DFT results

[PBEsol] ZrHfBa2O6 (Fm-3m, no. 225), (001) biaxial strain, ε = -0.5% (remark: doubtful): hole effective mass m_h* harmonically averaged over directions = 1.152 mₑ
[revPBE] PtCo2Si6 (I4/mmm, no. 139): V/N = 14.2 Å3/atom
[PBE0@PBE] TaAu3Se3S (R3m, no. 160): calculated lowest direct band-gap energy E_dir = 2.336 eV
[PBEsol] Cu2AlTi (P4mm, no. 99), at the lattice parameters of TiCoCu2: average DOS within approximately ±0.2 eV of the Fermi level = 0.534 states/eV per atom, mean carrier speed at the Fermi energy = 3.510 10⁵ m/s, orientationally averaged unscreened plasma frequency = 4.143 eV, ħω_p,ab = 4.285 eV, free-carrier plasma energy in the c direction = 3.843 eV, directionally averaged resistivity–mean free path product = 11.63 10⁻¹⁶ Ω m²
[PBE] B2 NiAl (Pm-3m), -1.5% biaxial strain in the (111) plane: average DOS within approximately ±0.2 eV of the Fermi level = 0.413 states/eV per atom, mean carrier speed at the Fermi energy = 7.047 10⁵ m/s, energy relative to the unstrained structure = 6.576 meV/atom, mean in-plane stress (negative in compression) = -5.821 GPa
[GFN1-xTB (tight binding)] In5AlP4As2 (P3m1): lowest optical phonon frequency at Γ (imaginary shown as negative) = 23.12 cm⁻¹
[PBEsol] In2CuO4 (Fd-3m, no. 227): average DOS within approximately ±0.4 eV of the Fermi level = 0.530 states/eV per atom, spin polarization near E_F = -67.65 %, largest atomic spin magnetic moment = 0.601 μB
[MACE-MPA-0 (machine-learned potential)] AlGa2Sb3 (I-4m2, no. 119), under biaxial strain of -3% in the (001) plane, other dimensions fixed (remark: without LO-TO splitting): maximum zone-center phonon frequency (no LO-TO splitting) = 315 cm⁻¹
[PBE0] H4ScNF4 (I4/mcm, no. 140): calculated lowest direct band-gap energy E_dir = 8.892 eV
[MACE-MPA-0 (machine-learned potential)] Al3GaSc2N6 (Cm, no. 8), under uniaxial strain of -1% in the [100] direction: V/N = 9.8 Å3/atom
[GFN1-xTB (tight binding)] Si3C5 (P-43m): incompressibility = 252 GPa
[PBE] PbCsI2Br perovskite (P4/mmm, no. 123): calculated bandgap = 1.23 eV